{"formula": "ZrTi2NbN4", "sg": "P4mm, tetragonal", "case": "tin incorporated on the titanium sublattice (site 1 of 2), on 1 of 8 sublattice sites", "xc": "HSE06 hybrid DFT", "mean density of states in a window of roughly ±0.4 eV centred on E_F [states/eV per atom]": 0.317}
{"formula": "SrCaCr2O8", "sg": "I-4m2, tetragonal", "case": "neutral oxygen monovacancy (site 1 of 2), 36-atom supercell", "xc": "DD-r2SCANH", "theoretical largest gap near E_F [eV]": 3.955, "theoretical energy of the lowest unoccupied state relative to the highest occupied state [eV]": 3.955, "net μ_spin per cell [μ_B]": 2, "maximum site-projected spin moment [μ_B]": 1.006}
{"formula": "ScRuNiSi2", "sg": "I-4m2, tetragonal", "case": "(100) face, slab thickness = 5.8 Å", "xc": "HSE12s", "remark": "doubtful: it includes the strain energy of another functional's geometry", "specific surface energy [J/m²]": 2.3}
{"formula": "Au3SnBiSb", "sg": "Cmcm, orthorhombic", "xc": "optB88-vdW", "cell volume per atom [A^3/atom]": 25}
{"formula": "La2W2O9", "sg": "P-1", "case": "As substituting for W (5-fold site), 1 in 4", "xc": "r2SCAN meta-GGA", "net μ_spin per cell [μ_B]": 1, "maximum site-projected spin moment [μ_B]": 0.496}
{"formula": "Mg2Cd3SSe4", "sg": "Imm2, orthorhombic", "case": "arsenic incorporated on the selenium sublattice (next to 1 Cd and 3 Mg), on 1 of 12 sublattice sites", "xc": "HSE06 hybrid DFT", "theoretical energy of the lowest unoccupied state relative to the highest occupied state [eV]": 1.008, "net μ_spin per cell [μ_B]": 1, "maximum site-projected spin moment [μ_B]": 0.333}
{"formula": "MnCoGe", "sg": "P31m", "case": "neutral Co vacancy, 27-atom cell, from the pure elements", "xc": "HSE06 hybrid DFT", "remark": "doubtful: it includes the strain energy of another functional's geometry", "E_f [eV]": 1.0}
{"formula": "ordered ScP0.5As0.5", "sg": "P6_3/mmc, hexagonal", "case": "neutral scandium monovacancy, 32 atoms per supercell, pure elements as reference", "xc": "PET-OMAD-S (machine-learned potential)", "E_f [eV]": 5.8}